| formula | space group | system | functional | remark | result |
|---|---|---|---|---|---|
| Li2NbF6 | P-31m | - | DFT-r2SCAN | the magnetic order is undecided | magnetic moment per atom 0.11 μ_B/atom |
| AgSbTeSe | P3m1 | - | r2SCAN+rVV10 | - | V/N 28.6 Å³/atom |
| Mg2Sc2Te5 | Cm | - | r2SCAN+rVV10 | - | V/N 29.7 Å³/atom |
| CoIr2S5 | Pmn21 | - | r2SCAN+rVV10 | - | V/N 16.7 Å³/atom |
| FeF3 | Pmma | (001) face | DFT-r2SCAN | may be polar | specific surface energy 0.86 J/m2 |
| Lu2NiO5 | C2/m | - | r2SCAN+U | - | E_form -2.45 eV per atom |
| FeSi2P4 | Cm | - | r2SCAN+rVV10 | - | E_form -0.26 eV per atom |
| Mg3B2N4 | P21/m | - | DFT-r2SCAN | - | V/N 12.4 Å³/atom |
| ScTa3N6 | Ia-3 | - | r2SCAN+rVV10 | - | volumetric mass density 9.57 g/cc; decomposition energy ΔEd (compound minus competing phases) -10 meV atom⁻¹; cohesion energy 7.32 eV per atom |
| Li3Mg3AlP4 | F-43m | - | r2SCANh | - | theoretical band-gap energy 2.45 eV |
| LiCaAs | Pnma | - | r2SCAN+rVV10 | - | E_form -1.24 eV per atom |
| Be6SiC4 | P-4m2 | - | DFT-r2SCAN | - | E_form -0.19 eV per atom |
| CoAlCrBSe6 | P3 | - | r2SCAN+rVV10 | the magnetic order is undecided | largest site-resolved magnetic moment 3.01 μ_B; μ_0M_s 0.17 T; magnitude of the spin polarization at the Fermi level 17 %; energy advantage of parallel spin alignment over the best alternative arrangement 0.0 meV per magnetic atom |
| Mg2CrO4 | Fd-3m | - | DFT-r2SCAN | - | V/N 10.2 Å³/atom |
| K2Ba10Ca2Ni7O27 | C2 | - | DFT-r2SCAN | - | shear modulus 49 GPa; Young's modulus E 127 GPa |
| RaSnWO6 | P63/mmc | - | DFT-r2SCAN | - | V/N 13.9 Å³/atom |